Calculated properties

Task: estimate the rev-vdW-DF2 result for NbCrN [P4/nmm].
Answer: electronic density of states near the Fermi level (within about 0.4 eV) 0.396 states/eV per atom

Task: estimate the DFT-r2SCAN result for Zr3VC2 [P63/mmc] (remark: not the ground state).
Answer: electronic density of states near the Fermi level (within about 0.4 eV) 0.671 states/eV per atom, spin polarisation in the vicinity of the Fermi level -3.89 % and largest local spin magnetic moment μ_spin 1.933 μ_B

Task: estimate the DFT-PBEsol result for NdPd₃S₄ [Pm-3n].
Answer: electronic density of states near the Fermi level (within about 0.4 eV) 0.799 states/eV per atom, spin polarisation in the vicinity of the Fermi level 65.34 % and largest local spin magnetic moment μ_spin 3.082 μ_B

Task: estimate the r2SCAN+D4 result for Cd substituting for Zn (12-fold site) in BaZn6Si2 [P4/mmm] (1 in 24).
Answer: electronic density of states near the Fermi level (within about 0.4 eV) 0.247 states/eV per atom

Task: estimate the DFT-PBEsol result for Ca₂Pt₄Zn₃Ga [P-4m2].
Answer: electronic density of states near the Fermi level (within about 0.4 eV) 0.334 states/eV per atom

Q: What does GAM give for Ag₆ZnGa [P4/mmm]?
A: The electronic density of states near the Fermi level (within about 0.4 eV) is 0.277 states/eV per atom.

Q: What does WC give for the neutral point defect V_Cu (3-fold site) in covellite CuS (36-atom simulation cell)?
A: The electronic density of states near the Fermi level (within about 0.4 eV) is 0.385 states/eV per atom.

Q: What does DFT-HSE06 give for ScPt₄In₃ [C2/m] (remark: doubtful: the cells may differ in a second way, such as a distortion that only some of them made, so their differences needn't come from the stated change)?
A: The electronic density of states near the Fermi level (within about 0.4 eV) is 0.288 states/eV per atom.